Simulation summary

Task: estimate the r2SCAN+rVV10 result for orthorhombic Sr₂GaGeSe₅ (space group Cmc2₁).
Answer: EFG tensor eigenvalue Vzz for Ga 2.69 ×10²¹ V/m², electric field gradient asymmetry η at the gallium nucleus 0.98, magnitude of the Ga quadrupole coupling constant 11.1 MHz, highest Ga NQR frequency 6.40 MHz, EFG tensor eigenvalue Vzz for Ge -6.12 ×10²¹ V/m² and electric field gradient asymmetry η at the germanium nucleus 0.13

Q: What does r2SCAN+rVV10 give for monoclinic Tl₂AgUS₄ (space group P2/m)?
A: The EFG tensor eigenvalue Vzz for Ag is -1.67 ×10²¹ V/m² and the electric field gradient asymmetry η at the silver nucleus is 0.66.

Q: What does r2SCAN meta-GGA give for monoclinic V₄Mo₃Cr₂ (space group C2/m)?
A: The EFG tensor eigenvalue Vzz for Cr is -0.15 ×10²¹ V/m², the electric field gradient asymmetry η at the chromium nucleus is 0.97, the magnitude of the Cr quadrupole coupling constant is 0.532 MHz and the highest Cr NQR frequency is 0.305 MHz.

Task: estimate the r2SCAN+U result for monoclinic LaAc₃Cr₄O₁₂ (space group Pm).
Answer: EFG tensor eigenvalue Vzz for La -8.89 ×10²¹ V/m², electric field gradient asymmetry η at the lanthanum nucleus 0.10, magnitude of the La quadrupole coupling constant 44.3 MHz and highest La NQR frequency 9.48 MHz

Q: What does r2SCAN meta-GGA give for monoclinic Na₂PaTaN₄ (space group P2/m)?
A: The EFG tensor eigenvalue Vzz for Pa is 64.0 ×10²¹ V/m², the electric field gradient asymmetry η at the protactinium nucleus is 0.53, the EFG tensor eigenvalue Vzz for Ta is -23.3 ×10²¹ V/m², the electric field gradient asymmetry η at the tantalum nucleus is 0.72, the magnitude of the Ta quadrupole coupling constant is 1786 MHz and the highest Ta NQR frequency is 362 MHz.

Q: What does r2SCAN meta-GGA give for tetragonal KNa₃H₄ (space group I4/mmm)?
A: The EFG tensor eigenvalue Vzz for K is 1.46 ×10²¹ V/m², the electric field gradient asymmetry η at the potassium nucleus is 0.00, the magnitude of the K quadrupole coupling constant is 2.13 MHz and the highest K NQR frequency is 1.06 MHz.

Task: estimate the r2SCAN+rVV10 result for Tl4MgBr6 (space group P4/mnc).
Answer: EFG tensor eigenvalue Vzz for Tl -4.82 ×10²¹ V/m², electric field gradient asymmetry η at the thallium nucleus 0.94, EFG tensor eigenvalue Vzz for Mg -1.04 ×10²¹ V/m², electric field gradient asymmetry η at the magnesium nucleus 0.00, magnitude of the Mg quadrupole coupling constant 4.99 MHz and highest Mg NQR frequency 1.50 MHz

Task: estimate the r2SCAN meta-GGA result for SrFeTa2N4 (space group Cmcm).
Answer: EFG tensor eigenvalue Vzz for Sr -5.29 ×10²¹ V/m², electric field gradient asymmetry η at the strontium nucleus 0.56, magnitude of the Sr quadrupole coupling constant 39.0 MHz, highest Sr NQR frequency 6.33 MHz, EFG tensor eigenvalue Vzz for Fe 2.55 ×10²¹ V/m² and electric field gradient asymmetry η at the iron nucleus 0.96

Task: estimate the r2SCAN meta-GGA result for K2TiSnO4 (space group Pmmn).
Answer: EFG tensor eigenvalue Vzz for K 1.70 ×10²¹ V/m², electric field gradient asymmetry η at the potassium nucleus 0.13, magnitude of the K quadrupole coupling constant 2.48 MHz, highest K NQR frequency 1.24 MHz, EFG tensor eigenvalue Vzz for Ti -4.85 ×10²¹ V/m² and electric field gradient asymmetry η at the titanium nucleus 0.17

Q: What does r2SCAN meta-GGA give for cubic Nb₆NiRu (space group Pm3̄)?
A: The EFG tensor eigenvalue Vzz for Nb is 12.4 ×10²¹ V/m², the electric field gradient asymmetry η at the niobium nucleus is 0.46, the magnitude of the Nb quadrupole coupling constant is 95.8 MHz, the highest Nb NQR frequency is 15.7 MHz, the EFG tensor eigenvalue Vzz for Ni is 0.00 ×10²¹ V/m² and the EFG tensor eigenvalue Vzz for Ru is 0.00 ×10²¹ V/m².

Q: What does r2SCAN+rVV10 give for rhombohedral Na₄YNp₃Se₈ (space group R3̄m)?
A: The EFG tensor eigenvalue Vzz for Y is 0.69 ×10²¹ V/m² and the electric field gradient asymmetry η at the yttrium nucleus is 0.00.

Q: What does r2SCAN+rVV10 give for trigonal NaZnInCl₆ (space group P3̄1c)?
A: The EFG tensor eigenvalue Vzz for Na is -0.145 ×10²¹ V/m², the electric field gradient asymmetry η at the sodium nucleus is 0.00, the magnitude of the Na quadrupole coupling constant is 0.366 MHz, the highest Na NQR frequency is 0.183 MHz, the EFG tensor eigenvalue Vzz for Zn is 0.052 ×10²¹ V/m² and the electric field gradient asymmetry η at the zinc nucleus is 0.00.

Q: What does r2SCAN meta-GGA give for AgAsSe (space group P21)?
A: The EFG tensor eigenvalue Vzz for Ag is -10.2 ×10²¹ V/m², the electric field gradient asymmetry η at the silver nucleus is 0.87, the EFG tensor eigenvalue Vzz for As is -14.5 ×10²¹ V/m², the electric field gradient asymmetry η at the arsenic nucleus is 0.96, the magnitude of the As quadrupole coupling constant is 109 MHz and the highest As NQR frequency is 62.4 MHz.

Task: estimate the r2SCAN meta-GGA result for tetragonal ZrNb₂W (space group P4/mmm).
Answer: EFG tensor eigenvalue Vzz for Zr -2.48 ×10²¹ V/m², electric field gradient asymmetry η at the zirconium nucleus 0.00, magnitude of the Zr quadrupole coupling constant 10.6 MHz, highest Zr NQR frequency 3.17 MHz, EFG tensor eigenvalue Vzz for Nb 2.39 ×10²¹ V/m² and electric field gradient asymmetry η at the niobium nucleus 0.00

Q: What does r2SCAN meta-GGA give for tetragonal AlAsO₄ (aluminum arsenate) (space group I4̄)?
A: The EFG tensor eigenvalue Vzz for Al is 0.26 ×10²¹ V/m², the electric field gradient asymmetry η at the aluminum nucleus is 0.00, the magnitude of the Al quadrupole coupling constant is 0.935 MHz, the highest Al NQR frequency is 0.280 MHz, the EFG tensor eigenvalue Vzz for As is -0.28 ×10²¹ V/m² and the electric field gradient asymmetry η at the arsenic nucleus is 0.00.

Task: estimate the r2SCAN meta-GGA result for tetragonal Mn₂CoGaC (space group P4/mmm).
Answer: EFG tensor eigenvalue Vzz for C -0.34 ×10²¹ V/m² and electric field gradient asymmetry η at the carbon nucleus 0.00